compound & space group & case & functional & result \\
\hline
YZr5 & P-62m & - & DFT (r2SCAN) & volume 25 Å³ per atom \\
SnSb3 & R3m & (0001) surface & r2SCAN+rVV10 & surface energy 0.3 J/m² \\
NaLaFeH6 & F-43m & - & DFT (r2SCAN) & volume 10 Å³ per atom \\
LaBiO4 & C2/c & interstitial H & the study of a defect (r2SCAN, against HSE06's band edges) & defect's formation energy in mid-gap, under the growth that favours it -0.51 eV \\
Cu2HfIn & P63/mmc & - & DFT (r2SCAN) & spin polarisation of the current, negative for the minority spin 0.00 %; lowest plasma frequency of any direction 3.59 eV; highest plasma frequency of any direction 4.19 eV; resistivity times mean free path 19.2 10⁻¹⁶ Ω m²; resistivity times mean free path, along the best axis 14.8 10⁻¹⁶ Ω m²; resistivity times mean free path, along the worst axis 22.6 10⁻¹⁶ Ω m² \\
PrFe4B4 & P42/n & - & DFT (r2SCAN) & energy of formation -0.3 eV per atom \\
Tm3N2(10-12) surface & P-3m1 & - & r2SCAN+D4 & work function 2.6 eV \\
LiCaGaN2 & P21/c & - & DFT (r2SCAN) & bulk modulus 115 GPa \\